compound, system, theory, length of the new P-As bond in the product [Å], length of the new H-As bond in the product [Å]
bare InAs(111)B-(2×2), "reaction PH2C(CH3)3(g) → PHC(CH3)3* + H* (dissociative adsorption) at two atoms of one trimer (bare As and bare As), 1.92 nm² surface cell", r2SCAN+rVV10, 2.34, 1.53